CaCuPt2O6 (space group Cmmm), temperature: 300 by HSE06 -> four-phonon scattering fraction for heat-carrying phonons at room temperature (BTE, HSE06) 5.4 %, mean free path above which phonons carry half of the heat at room temperature (Boltzmann transport, HSE06) 143.1 nm
Ni(BrO₃)₂ (space group P3), temperature: 300 by HSE06 -> four-phonon scattering fraction for heat-carrying phonons at room temperature (BTE, HSE06) 35.0 %, mean free path above which phonons carry half of the heat at room temperature (Boltzmann transport, HSE06) 20.0 nm
Mg₆Ni₃Mn₂O₁₂ (space group C2), temperature: 300 by HSE06 -> four-phonon scattering fraction for heat-carrying phonons at room temperature (BTE, HSE06) 3.4 %, mean free path above which phonons carry half of the heat at room temperature (Boltzmann transport, HSE06) 50.7 nm
MnV₂F₆ (space group C2/m), temperature: 300 by HSE06 -> four-phonon scattering fraction for heat-carrying phonons at room temperature (BTE, HSE06) 11.9 %, mean free path above which phonons carry half of the heat at room temperature (Boltzmann transport, HSE06) 22.0 nm
UV(BO₃)₂ (space group R3̄), temperature: 300, grain: 50 by HSE06 -> four-phonon scattering fraction for heat-carrying phonons at room temperature (BTE, HSE06) 5.5 %, mean free path above which phonons carry half of the heat at room temperature (Boltzmann transport, HSE06) 80.4 nm, κ_L/κ_L,bulk for a grain size of 50 nm (HSE06, 300 K) 47 %
CrRu(BO3)2 (space group R-3), temperature: 300 by HSE06 -> four-phonon scattering fraction for heat-carrying phonons at room temperature (BTE, HSE06) 1.9 %, mean free path above which phonons carry half of the heat at room temperature (Boltzmann transport, HSE06) 122.3 nm, Δκ_L/κ_L from natural to isotopically pure composition (HSE06, 300 K) 4.6 %
AlCrF₆ (space group R3̄), temperature: 300 by HSE06 -> four-phonon scattering fraction for heat-carrying phonons at room temperature (BTE, HSE06) 9.0 %, mean free path above which phonons carry half of the heat at room temperature (Boltzmann transport, HSE06) 11.8 nm
KFeS₂ (space group P2₁/c), temperature: 300 by HSE06 -> four-phonon scattering fraction for heat-carrying phonons at room temperature (BTE, HSE06) 21.0 %, mean free path above which phonons carry half of the heat at room temperature (Boltzmann transport, HSE06) 2.9 nm
VOF (space group I4/m), temperature: 300 by HSE06 -> four-phonon scattering fraction for heat-carrying phonons at room temperature (BTE, HSE06) 5.5 %, mean free path above which phonons carry half of the heat at room temperature (Boltzmann transport, HSE06) 27.2 nm
CuBeO₂ (space group P4₂/mmc), temperature: 300 by HSE06 -> four-phonon scattering fraction for heat-carrying phonons at room temperature (BTE, HSE06) 3.5 %, mean free path above which phonons carry half of the heat at room temperature (Boltzmann transport, HSE06) 68.9 nm, Δκ_L/κ_L from natural to isotopically pure composition (HSE06, 300 K) 5.0 %